According to transition-state theory on r2SCAN+rVV10, tetrakis(dimethylamido)hafnium adsorbed on a full inhibitor layer of chlorotrimethylsilane (bound by SiMe3Cl → SiC3H9* + Cl*; 2.0 per nm²), less one molecule per cell, on bare W(110) slab (1.48 nm² periodic slab model) (remark: not checked against measurements; the inhibitors move aside, over an unknown barrier; with estimated vibrations) has an Arrhenius activation energy of molecular desorption at 250 °C of 2.49 eV, a log10 A (s⁻¹), molecular desorption, 250 °C of 23.7, a log10(k_des/s⁻¹) for molecular desorption at 150 °C of -6.0, a log10(k_des/s⁻¹) for molecular desorption at 250 °C of -0.3 and a log10(k_des/s⁻¹) for molecular desorption at 350 °C of 3.5.
According to HSE06 on r2SCAN geometries, a Ga atom (bonded to 5 O; to 4 O without the defect; 2.45 Å from the defect) at interstitial H (charge -1; as a hydroxyl; nearest metals Ga at 2.4 Å, Ga at 2.4 Å, Zn at 2.6 Å, Zn at 3.1 Å and Zn at 3.1 Å) in InGaZnO4 in the amorphous phase (remark: such values missed their lab check; a learned potential made the glass; metals trap two of the electrons, and in HSE06 such forms are almost never as stable as charge +1; includes a lasting rearrangement of the glass) has a ⁷¹Ga QCC (C_Q) of 21.6 MHz.
At the r2SCAN+rVV10 level, the pristine monoclinic HfO2(-111) slab after adding 6.9 HBr per nm² as adsorbate (in-plane supercell area: 1.31 nm2) (remark: a rebuilt layer, which a real surface needn't reach; from a provisional projection) shows a bond-averaged H-O ICOHP for added H atoms with O coordination number 1 of -8.66 eV and an average H–O ICOBI of added H atoms coordinated to 1 O of 0.69.
According to B2GP-PLYP-D3(BJ)//ωB97X-D3(BJ), the vapor-phase elimination of atomic H from ScH3 to give ScH2 (remark: not checked against measurements) has a bond cleavage energy at 0 K of 2.95 eV.
According to LDA, P21/c Hf0.25Zr0.75O2 with 12.5% of the cations replaced by Gd, charge-balanced by O vacancies at 3.12% site concentration (cell and ions relaxed to zero stress, single Zr21Hf7Gd4O62 SQS cell) has a mean static relative permittivity at constant strain of 18.7, a smallest principal value of εr^S (static) of 16.1, an intermediate principal value of the clamped static dielectric tensor of 19.3 and a maximum principal value of the clamped static dielectric tensor (constant strain) of 20.9.
At the RPBE//r2SCAN+rVV10 level, the reaction Al* + 3 F* + C2H6(g) → Al vacancy + AlF2(C2H5)(g) + HF(g) at a top Al atom (originally bonded to 3 F and 3 O) on fluorine-passivated α-Al2O3(0001) with 10.2 fluorine atoms per nm² (after surface restructuring, in a cell of 1.37 nm²) (remark: r2SCAN+rVV10 missed its lab check on which materials etch; the starting site has a lower form; the surface has many rebuilt forms, and lower ones may exist) shows an overall energy of reaction per atom etched of 4.59 eV.
At the a mean-field microkinetic model on rev-vdW-DF2 (worse than guessing on published processes) level, Mo3Si-on-Mo3Si(110) thermal ALD (Si termination, Mo(N(CH3)2)4 first, Si2Cl6 second, H2 third) (doses: 10 Pa for 2 s then 100 Pa for 10 s then 100 Pa for 10 s, with 5 s purges) (remark: this model missed its lab check; growth from the precursor alone may be false; the model has no sink for the precursor's carbon, so any that stays limits growth; saturation is unsure, as dense layers rebuild the surface; self-limited growth, off the film's composition, with solid C favoured; the precursor alone deposits more if its residues can form a compound) shows a net Mo growth per cycle at 100 °C of 0.52 atoms/nm² and a net Si growth per cycle at 100 °C of 0.36 atoms/nm².
According to r2SCAN+rVV10, SiMe3(NMe2) adsorbed on fluorinated bixbyite In2O3(111), with 3.4 bridging F per nm² (molecular adsorbate, areal density 0.56 nm⁻²) has a minimum N-In distance between adsorbate N and surface In of 2.52 angstrom, a largest Δd(Si-N) on adsorption of 0.097 angstrom, a largest Δd(C-N) on adsorption of 0.035 angstrom and a largest Δd(Si-C) on adsorption of -0.017 angstrom.
According to ωB97X-D3(BJ), gaseous Zr(OMe)4(NH3) (name: amminetetramethoxozirconium) has a maximum O-Zr-O angle of 117 degrees.
According to PBEsol, Zn/Si co-substituted wurtzite Al0.75Sc0.25N with cation-site fractions of 2.08% Zn and 2.08% Si (single-domain, fully relaxed Al34Sc12SiZnN48 supercell, one special quasi-random structure) (remark: the same calculation in r2SCAN+rVV10 missed its lab check) has a d33 of 16.6 pm/V, a d31 of -6.2 pm/V, a d15 of -3.1 pm/V and a clamped-film piezoelectric coefficient d33,f along c of 9.73 pm/V.
According to r2SCAN+rVV10 on rescaled PBEsol geometries, the (12 5 5) free surface of Mo (Im-3m) (non-reconstructed, misoriented from the (211) plane) (remark: not checked against measurements) has an E_surf of 3.60 J/m^2.
According to transition-state theory on optB88-vdW//r2SCAN+rVV10, the reaction [C5H6O2]H* + HfCl4 → [C5H6O2]HfCl3* + HCl at a full inhibitor layer of acetylacetone (enol) (bound by Hacac → C5H7O2* + ½ H2; 2.5 per nm²) on bare Ru(0001) (1.57 nm² cell, gas at 10 Pa) (remark: not checked against measurements; with estimated vibrations) has a decadic logarithm of the rate coefficient in s⁻¹ for reaction out of the adsorbed state at 250 °C of 0.7.
According to transition-state theory on ωB97M-V//r2SCAN+rVV10, the reaction O-H* + Ru(EtCp)(NC4H4) → O-Ru(EtCp)* + pyrrole (Ru(EtCp)(NC4H4) = (ethylcyclopentadienyl)(pyrrolyl)ruthenium) on model SiOCH: methylated a-SiO2, 2.8 Si-CH3 nm⁻², 1.4 OH nm⁻² (1.45 nm² slab cell, gas phase at 10 Pa) (remark: not checked against measurements; one patch of a glass that a learned potential made; the slab may have a lower form) has an activation energy from the local Arrhenius slope for gaseous product desorption at 250 °C of 1.12 eV and a log10[k_des(product) (s⁻¹)] at 250 °C of 6.6.
At the DD-PBE0 + transition-state theory with r2SCAN prefactors level, hydrogen interstitial (H_i) in amorphous In-Zn oxide with In:Zn = 1:2 (simulation cell of 156 atoms, sample ID 1) (remark: a learned potential made the glass; the activation energy is too high, to judge by measurements) shows a log10 D (cm²/s) at 100 °C, q = +1 of -16.4, a log10 D (cm²/s) at 200 °C, q = +1 of -13.3, a log10 D (cm²/s) at 300 °C, q = +1 of -11.2 and a log10 D (cm²/s) at 400 °C, q = +1 of -9.7.
At the rev-vdW-DF2 level, the H-elimination step cyclo[CCCHCHCHCH]* → cyclo[CCCCHCHCH]* + H* on an Rh(211) slab shows a stretched C-H bond length in the TS geometry (bond breaking) of 1.70 angstrom, an imaginary frequency of the transition state (magnitude, rigid slab) of 799 cm^-1, a transition-state net Bader charge of the adsorbate of -0.58 e and a zero-point energy contribution to the forward activation barrier of -0.19 eV.
At the rev-vdW-DF2 level, the band of the Si-Cl stretch of Cl bonded to Si (mixed with the motion of the slab's own bonds; 2 modes per cell) at the reacting site after the step SiH2Cl2(g) → SiH2Cl* + Cl* (at two bonded surface atoms (bare Si and bare Si)) on otherwise H-terminated Si(110) (slab model with a cell area of 1.3 nm²) (remark: not checked against measurements; the product may have lower forms) shows an out-of-plane IR intensity per cell of 34 km/mol.